Simulation summary

Formula & System & Functional & Relaxation volume (charge -1, Fermi level at the valence band top) [Å³] & Relaxation volume (charge -1, Fermi level at the conduction band bottom) [Å³] & Slope of the formation energy with tensile biaxial strain in the (001) plane (charge -1, Fermi level at the valence band top, minimum over orientations) [meV/%] & Slope of the formation energy with tensile biaxial strain in the (001) plane (charge -1, Fermi level at the valence band top, maximum over orientations) [meV/%] & Slope of the formation energy with tensile strain under uniaxial stress along [110] (charge -1, Fermi level at the valence band top, minimum over orientations) [meV/%] & Slope of the formation energy with tensile strain under uniaxial stress along [110] (charge -1, Fermi level at the valence band top, maximum over orientations) [meV/%] \\
\hline
diamond cubic Si & C interstitial defect, in its lowest form at each charge & DD-r2SCAN & 6.2 & 8.9 & -148 & 151 & -70 & 119 \\